DFT results

Calculations on monoclinic (P21/c) Hf0.5Zr0.5O2 with Fe on 18.8% of the cation sites and compensating vacancies on 4.69% of the O sites (stress-free, one quasi-random Hf13Zr13Fe6O61 cell) with r2SCAN+rVV10 (remark: an electronic state is unsure) yield a Born effective charge Z* of Fe (average) of 3.61 e, a Born effective charge Z* of Hf (average) of 5.16 e, a Born effective charge Z* of Zr (average) of 5.27 e and a Born effective charge Z* of O (average) of -2.58 e.